| Crystal | Symmetry | Functional | Remark | net magnetic moment μ [μ_B/atom] |
|---|---|---|---|---|
| Ir₂Sm₅Tl | I4/mcm | DFT-r2SCAN | 4f moments left out | 0.09 |
| As₂CdSn₂ | I4₁/amd | DFT-r2SCAN | - | 0.00 |
| In₂Mg₂S₄Se | P3̄m1 | rev-vdW-DF2 | - | 0.00 |
| A15 Nb₃Pt | Pm3̄n | DFT-r2SCAN | - | 0.00 |
| Al₄Ga₂O₉ | C2/m | r²SCANh | - | 0.00 |
| antiperovskite Co₃InN | - | DFT-r2SCAN | - | 0.66 |
| CoZr₂ | I4/mcm | DFT-r2SCAN | - | 0.00 |
| AcGaN | R3̄m | r²SCAN+rVV10 | - | 0.00 |
| Ti4AlC2 | Cmcm | DFT-PBEsol | - | 0.00 |
| GaSY₂ | Cmcm | r²SCAN+rVV10 | - | 0.00 |
| In3GaN4 | Cm | DFT-r2SCAN | - | 0.00 |
| MgMo₂O₄ | Fd3̄m | DFT-r2SCAN | - | 0.00 |